compound  symmetry  functional  result
Ti₄InAlN₂  P6̄m2  MACE-MPA-0 (machine-learned potential)  volume 13.9 A^3/atom
HfZr₂S₆  I4/mmm  MACE-MPA-0 (machine-learned potential)  single-crystal elastic constant C11 119.3 GPa; single-crystal elastic constant C12 120.3 GPa; single-crystal elastic constant C13 70.97 GPa; single-crystal elastic constant C33 169.5 GPa; single-crystal elastic constant C44 0.62 GPa